DFT results

ωB97M-V//ωB97X-D3(BJ) run on homogeneous gas reaction AlF3 + SiHCl → Al(SiHClF)F2 (bond insertion) (remark: this method missed its lab check on activation energies) finished: activation enthalpy at 298 K (from separated reactants, singlet path) = -70.3 kJ/mol
optB88-vdW//rev-vdW-DF2 run on Ir(CH2CHCH2)(CO)3* dissociation to Ir(CH2CCH2)(CO)3* + H* on NH/Ir(211) with 7.7 NH species/nm², supercell area of 1.82 nm² (remark: the same calculation in rev-vdW-DF2 missed its lab check on clean surfaces' barriers; an adsorbed state may be short-lived; it may split as it lands; the barrier may be far too high, as the path may not begin at the reactant's lowest pose) finished: activation barrier from the adsorbed reactant = 0.60 eV
r2SCAN meta-GGA run on a-GaZnO (Ga:Zn = 1:2), Ga atom (bonded to 4 O; 3.42 Å from the defect) at an O vacancy holding two H (charge +2; as one H on metal and a hydroxyl; the missing O was bonded to 4 Zn; nearest metals Zn at 1.8 Å, Zn at 1.9 Å, Zn at 2.1 Å, Zn at 2.4 Å and Zn at 3.4 Å) (remark: not checked against measurements; a learned potential made the glass; without the cell's charged background, about 0.2 eV higher per unit of positive charge; with the core hole its sign may differ) finished: initial-state Ga 1s binding-energy shift (relative to its element's mean in the defect-free film) = -0.05 eV, initial-state Ga 1s binding-energy shift (relative to the same atom without the defect) = -0.13 eV
LAK on r2SCAN geometries run on a-InZnO (In:Zn = 5:1), Zn atom (bonded to 5 O; 2.87 Å from the defect) at an O vacancy (charge +2; the missing O was bonded to 3 In; nearest metals In at 2.2 Å, In at 2.4 Å, In at 2.7 Å, Zn at 2.9 Å and In at 3.4 Å) (remark: such values missed their lab check; a learned potential made the glass) finished: quadrupole coupling C_Q of ⁶⁷Zn = 12.8 MHz
transition-state theory with Eckart tunneling on ωB97M-V//ωB97X-D3(BJ) run on formation of SiH2(CH3)(N(CH3)2) and InH(CH3)2 from SiH3N(CH3)2 and In(CH3)3 by gas-phase ligand exchange (remark: not checked against measurements) finished: log10 of the reaction probability per collision (100 °C, high-pressure limit) = -19.5, log10 of the reaction probability per collision (200 °C, high-pressure limit) = -16.9, log10 of the reaction probability per collision (300 °C, high-pressure limit) = -15.2, log10 of the reaction probability per collision (400 °C, high-pressure limit) = -13.9
r2SCAN+rVV10 on rescaled rev-vdW-DF2 geometries run on O-adlayer-covered stepped Ru(10-15), 14.8 O atoms per nm² (remark: the same calculation in rev-vdW-DF2 missed its lab check on pure metals) finished: mean adsorption energy per O atom (O taken from gaseous H2O minus H2, negative if exothermic) = 0.07 eV
HSE06 ΔSCF run on HfO2/SiO2 on Si0.75Ge0.25(001) pseudomorphically strained to Si, O atom (bonded to 1 Si at 1.60 Å and 1 Hf at 1.93 Å with an angle of 130°; 2.8 Å from the defect's centre; 2.4 Å into the amorphous SiO2 from the SiO2/HfO2 interface nearest the channel's lower face) at interstitial H (charge -1; 2.0 Å into the amorphous SiO2 from the Si0.75Ge0.25/SiO2 interface at the channel's lower face) in a stack (remark: atoms' shifts narrowly missed their lab check; one small model of the interface; the alloy is an ordered stand-in; atoms move off their sites) finished: core-level O 1s binding-energy shift (relative to the same atom without the defect) = -0.40 eV
LAK on r2SCAN geometries run on a-GaZnO (Ga:Zn = 1:5), Zn atom (bonded to 4 O; 2.92 Å from the defect) at an O vacancy (charge 0; the missing O was bonded to 4 Zn; nearest metals Zn at 1.3 Å, Zn at 1.7 Å, Zn at 1.8 Å, Zn at 2.9 Å and Zn at 3.5 Å) (remark: such values missed their lab check; a learned potential made the glass) finished: quadrupole coupling C_Q of ⁶⁷Zn = 24.1 MHz
HSE06 hybrid DFT run on wurtzite AlN (space group P63mc), Sc on Al's site next to a vacancy of Al, charge -2, spin 1/2, about C1 symmetry, nucleus: Al with 4 N at 1.87 to 1.90 Å, 1.87 Å from the atom with the most spin, the lower in isotropic coupling's size of 2 such (remark: the isotropic part lacks core polarization) finished: principal ²⁷Al hyperfine value (smallest in size) = -27.1 MHz, principal ²⁷Al hyperfine value (middle in size) = -30.2 MHz, principal ²⁷Al hyperfine value (largest in size) = -30.7 MHz
RPBE on rescaled r2SCAN geometries run on platinum dialuminide (space group Fm-3m, No. 225), F trapped at a vacancy of Al, F coordinated by 2 Al, one Pt displaced from its lattice site onto the Al sublattice (remark: not checked against measurements; the lowest interstitial has a host atom off its site, which may take a high barrier to reach; in the undisturbed crystal it would dissolve less, bind to vacancies more strongly and perhaps move faster) finished: binding energy of interstitial F to the vacancy (positive if they attract, without zero-point energy) = 0.37 eV, binding energy of interstitial F to the vacancy (positive if they attract, with zero-point energy from r2SCAN) = 0.36 eV
HSE06 ΔSCF on r2SCAN+rVV10 geometries run on clean GaN(10-10) surface, Ru atom (in O4Ru; bonded to 4 O, and to N of the surface) of reacted RuO4 (split into O3Ru (on Ga and N) and O (on Ga)), surface concentration Γ = 1.01 nm⁻² (remark: not checked against measurements; other products may be lower; less sure, as electrons probably drifted into a level that the hole pulls down; less sure for a transition metal in a compound) finished: core-level Ru 3d5/2 binding-energy shift (relative to Ru bonded to 4 O in gaseous RuO4) = -6.59 eV
DFT-LDA run on AlN in the NaCl (B1) structure containing 8.33% boron and 8.33% gadolinium on the metal sites, fully relaxed, single Al40B4Gd4N48 SQS (remark: not checked against measurements) finished: lattice constant a = 4.137 Å
r2SCAN+rVV10 run on Br-terminated Si(100)-(2×1), one Br per dimer atom, etch step (*Si)2(*SiBr)SiBr + Br(g) → (*Si)2SiBr2 + *SiBr• (Br• breaking the Si-Si dimer bond), 1.18 nm² supercell (remark: not checked against measurements; the product isn't quite the equation's; without the halogen atom's spin-orbit coupling) finished: reaction energy (from the separated reactants to the product, at the best site found) = -0.43 eV
PBEsol on r2SCAN geometries run on Ta4N5 (space group I4/m, No. 87), Mo_i (remark: not checked against measurements) finished: solution energy (against bulk Mo) = 1.66 eV
HSE06 on r2SCAN geometries run on a-InGaO (In:Ga = 1:2), Ga atom (bonded to 4 O at 1.82 to 1.89 Å), no defects, quench #4 (remark: such values missed their lab check; a learned potential made the glass) finished: quadrupole coupling C_Q of ⁷¹Ga = -13.7 MHz
DD-PBE0 on HSE06 geometries run on monoclinic hafnium(IV) oxide, C_O–Cu_i complex, charge 0, spin 1/2, on the O site with 4 Hf at a mean 2.20 Å, about C1 symmetry, nucleus: Hf with 6 O at 2.04 to 2.31 Å and 1 C at 2.21 Å, 2.21 Å from the atom with the most spin finished: net spin on the atom (in its Voronoi cell) = 0.009 electrons